HSE06 predicts that Au₂Ba₃P₄Zn₂ [P3̄m1] ((0001)-plane biaxial strain: -3%, cell clamped out of plane) has a computed band gap of 0.0 eV.
rSCAN gives BeHg₃S₄ [P4̄3m] (at a pressure of 1 GPa) a volume of 22 Å³ per atom.
SG4 gives CdPt₅Si [P4/mmm] an elastic constant C33 of 305.6 GPa, an elastic constant C44 of 71.06 GPa, a Poisson's ratio (Hill average) of 0.358, a longitudinal speed of sound in a polycrystal of 4.358 km/s, a transverse speed of sound in a polycrystal of 2.049 km/s and an elastic Debye temperature of 275.0 K.
HSE06 predicts that AuBiSn [R3̄m] (remark: doubtful: it includes the strain energy of another functional's geometry) has an energy relative to the I4mm structure of -26.39 meV/atom.
r²SCAN+D3(BJ) gives C₆H₇NO₃ [P2₁/m] (at a pressure of 1.5 GPa) a longest distance from O to its first shell of neighbours of 1.448 Å and a change in volume of -8.088 %.
PBEsol gives TiNb7 [P4/mmm] a density of states within about 0.2 eV of the Fermi level of 1.619 states/eV per atom.
RPA@r²SCAN predicts that MoCo2NiSi5 [Cm] has a formation energy of -0.3 eV per atom.
GAM gives Cu₅Sn [Cmmm] (at a pressure of 8 GPa) a density of states within about 0.2 eV of the Fermi level of 0.271 states/eV per atom.
r2SCAN gives Cu₂MgSSe₃Si [Cm] (50% unlike-species pairs, Cm ordering) a volume of 21 Å³ per atom.
MACE-MPA-0 (machine-learned potential) predicts that N₃Nb₂V [Cm] (-1.2% [100] uniaxial strain) has a volume of 10 Å³ per atom.
SOGGA11 gives NbO₂ (niobium(IV) oxide) [Pa3̄] a formation energy of -2.0 eV per atom. Measurements on NbO2 (I41/a) find a formation enthalpy of -796.2 kJ/mol, or -2.751 eV/atom (298 K).
MACE-MPA-0 (machine-learned potential) predicts that Ni₃OsPt₄ [I4/mmm] has a bulk modulus of 248 GPa.
WC predicts that Nb₅Si₈Zr₃ [Pm] has a formation energy of -0.8 eV per atom.
GAM gives C₂Cl₃N [P2₁/c] (at a pressure of 1.5 GPa) a hole mass (harmonic mean over directions) of 3.086 m_e.
PBEsol predicts that Sr2CoGa2O6 [C2/m] (remark: doubtful: the gap is so narrow that the bands may be crossed or inverted) has a computed band gap of 0.0 eV.
PBEsol gives HgMgS₃Zn [P3m1] an elastic Debye temperature of 243.4 K.
rVV10 gives C₅H₆N₂O₅ [P1̄] (biaxial ε_∥ = +2.4%, (001) plane) (remark: doubtful) a mean electron effective mass of 6.71 electron masses.
LDA (VWN) predicts that Fe₂GaMn₄Sn [Pmmm] has a net magnetic moment of 1.4 μB per atom.
PBEsol predicts that BaFeMnP2 [I-4m2] has a volume of 17 Å³ per atom.
LAK predicts that Ag₂Au₅Mg [I4/mmm] (biaxial ε_∥ = +1.5%, (100) plane) has a computed band gap of 0.0 eV.
PET-OMat-S (machine-learned potential) gives Ir2CoAl2 [I4/mmm] a lowest optical phonon at the zone centre (negative if imaginary) of 108.2 cm⁻¹.
r²SCAN+SOC predicts that Hf₁₀PdPt [C2/m] has a formation energy of -0.2 eV per atom.
AM05 predicts that Li2PbSnS2Se2 [P-42m] (P2 order with 67% unlike pairs) (remark: doubtful: it includes the strain energy of another functional's geometry) has a formation energy of -0.7 eV per atom.
OFR2 gives Mo₃S₄Se₂ [Cm] (biaxial ε_∥ = +3%, (001) plane) a computed smallest direct gap of 1.370 eV.